First-principles data

An In atom (neighbours O at 2.08, 2.10 and 2.24 Å; H at 1.68 Å; nearest metal In at 3.37 Å; 1.68 Å from the defect) at an O vacancy holding one H (charge 0; as H on metal; the missing O was bonded to 2 In and 1 Zn; nearest metals In at 1.9 Å, In at 2.3 Å, Zn at 2.4 Å, In at 3.2 Å and Zn at 3.3 Å) in reduced-density amorphous InGaZnO$_{4}$ (ρ = 5.53 g cm⁻³) was studied in LAK on r²SCAN geometries (remark: not checked against measurements; a learned potential made the glass; the isotropic part lacks core polarization; this form is never the stable one in HSE06), where its isotropic ¹¹⁵In hyperfine coupling equals -235 MHz, its principal ¹¹⁵In hyperfine value (smallest in size) equals -221 MHz, its principal ¹¹⁵In hyperfine value (middle in size) equals -239 MHz and its principal ¹¹⁵In hyperfine value (largest in size) equals -245 MHz.